Simulation summary

a-InGaZnO4 obtained at a quenching rate of 270 K ps⁻¹, In atom (bonded to 6 O at 2.06 to 2.30 Å), defect-free, quenched sample 2 / r2SCAN meta-GGA (remark: such values missed their lab check, which had only other elements; a learned potential made the glass) / quadrupole coupling C_Q of ¹¹⁵In 181 MHz / field-gradient asymmetry η 0.74